Calculated properties

According to MACE-MPA-0 (machine-learned potential), the (101) surface of CdO (space group I4/mcm) (8.0 Å film) has a surface energy of 0.56 J/m2. When CdO (Fm-3m) is measured, the mean surface energy is 0.5 J/m² (rough surface enthalpy from heat of dissolution of powder, heat of solution calorimetry).

According to DFT-PBEsol, the (11-20) surface of PrAlH6 (space group R-3m) (9.4 Å film) has a surface energy of 0.59 J/m2.

At the EAM (force field) level, the (001) surface of Au2Cu (space group Pnma) (8.3 Å film) shows a surface energy of 1.61 J/m2.

According to DFT (r2SCAN), TaMoO₄(110) surface (space group I4₁md) (7.3 Å thick) has a surface energy of 1.41 J/m2.

According to rMS-RPBEl, TaSn(001) surface (space group P2₁3) (5.4 Å thick) (remark: doubtful: it includes the strain energy of another functional's geometry) has a surface energy of 1.29 J/m2.

According to DFT (r2SCAN), ordered Sr₀.₅Ca₀.₅ZnSi(112̄0) surface (space group P3̄m1) (8.4 Å thick) has a surface energy of 1.10 J/m2.

According to DFT (LDA), a (001) slab of CdAs₂ (cadmium diarsenide) (space group P2₁/c) (8.2 Å thick) (remark: doubtful: it includes the strain energy of another functional's geometry) has a surface energy of 0.50 J/m2.

According to TM, Mg₃Au₂In(110) surface (space group Pmc2₁) (11.9 Å thick) (remark: doubtful: it includes the strain energy of another functional's geometry) has a surface energy of 1.24 J/m2.